- (2×1)-reconstructed Si(100) surface with each dimer capped by one NH2 and one H and all NH2 on the same side of the row, band of the N-C stretch of CH3 bonded to N (mixed with the C-C stretch of CH3 bonded to C; N-C stretch of CH2 bonded to C and N; 2 modes per cell) at the reacting site after the step N-H* + Hf(NEtMe)4 → N-Hf(NEtMe)3* + HNEtMe, cell area 1.2 nm²: PBEsol (remark: the product may have lower forms) mean length of the stretching bonds 1.445 Å
- β-Si3N4(0001) with NH2 and NH coverages of 6.0 and 6.0 nm⁻², band of the symmetric N-C stretch of CH3 bonded to N (one mode per cell) at the reacting site after the step N-H* + Mo(NtBu)2(NMe2)2 → N-Mo(NtBu)2(NMe2)* + HNMe2, cell area 1.5 nm²: r2SCAN+rVV10 (remark: the product may have lower forms) mean length of the stretching bonds 1.450 Å, Cartesian force constant between the bond's two atoms (along the bond) 20.0 eV/Å², share of the named motion in the band 73 %
- hydroxylated monoclinic HfO2(-111), with 2.3 terminal OH and 2.3 bridging OH per nm², band of the symmetric Hf-O stretch of O bonded to two Hf and Mo (mixed with the antisymmetric Mo-F stretch of F bonded to Hf and Mo; Hf-O stretch of OH bonded to two Hf; one mode per cell) at the reacting site before the step O-MoF5* + H2O → O-MoF4(OH)* + HF (earlier: MoF6 binds at O-H and loses F as HF), 1.3 nm² cell: r2SCAN+rVV10 (remark: other bonds also changed, which the equation doesn't show) mean length of the stretching bonds 2.164 Å, Cartesian force constant between the bond's two atoms (along the bond) 4.2 eV/Å²
- α-cristobalite SiO2(101) surface with 4.9 single silanol groups per nm², band of the C-C stretch of CH3 bonded to C (mixed with the rock of CH3 bonded to C; the higher in wavenumber of 2 such; 2 modes per cell) at the reacting site after the step O-SiMe3* + [AlMe2(OiPr)]2 → O-Al2Me3(OiPr)2* + SiMe4 (earlier: SiMe3(NMe2) binds at O-H and loses NMe2 as HNMe2), cell area 1.6 nm²: rev-vdW-DF2 (remark: the product may have lower forms) mean length of the stretching bonds 1.520 Å
- amorphous InGaZnO4 slab bearing 6.9 OH per square nanometer of surface, band of the O-H stretch of hydrogen-bonded OH bonded to Ga and In (one mode per cell) at the reacting site before the step O-H* + O-AlMe2* → (O)2AlMe* + CH4 (earlier: AlMe3 monomer binds at O-H and loses Me as CH4), cell area 1.2 nm²: r2SCAN+rVV10 (remark: one small patch, and a learned potential made the glass) mean length of the stretching bonds 0.979 Å, hydrogen-bond length from H to O 1.84 Å
- bare Ir(111), band of the symmetric N-C stretch of CH3 bonded to N (one mode per cell) at the reacting site after the step SiMe3* → SiMe2* + Me* (earlier: SiMe3(NMe2) dissociates at its bond to NMe2), 1.0 nm² cell: r2SCAN+rVV10 (remark: the product may have lower forms) mean length of the stretching bonds 1.469 Å, Cartesian force constant between the bond's two atoms (along the bond) 17.7 eV/Å²
- bare α-Al2O3(0001), band of the Al-O stretch of O bonded to two Al and Hf (mixed with the Al-O stretch of O bonded to three Al and Hf; one mode per cell) at the reacting site before the step HfCl3* → HfCl2* + Cl* (earlier: HfCl4 dissociates at its bond to Cl), 1.4 nm² cell: PBEsol (remark: other bonds also changed, which the equation doesn't show) mean length of the stretching bonds 1.787 Å
- uncovered (111) face of rhodium, band of the antisymmetric Mo-O stretch of O bonded to Mo and Rh (one mode per cell) at the reacting site after the step MoO2Cl2 → MoO2Cl* + Cl*, cell area 1.0 nm²: rev-vdW-DF2 (remark: the product may have lower forms) mean length of the stretching bonds 1.771 Å
- (2×1)-reconstructed Ge(100) surface with each dimer capped by one OH and one H and all OH on the same side of the row, band of the Ge-O stretch of O bonded to Ge and Mo (mixed with the Mo-O stretch of O bonded to Ge and Mo; one mode per cell) at the reacting site after the step O-H* + MoO2Cl2 → O-MoO2Cl* + HCl, cell area 1.3 nm²: PBEsol (remark: the product may have lower forms) mean length of the stretching bonds 1.839 Å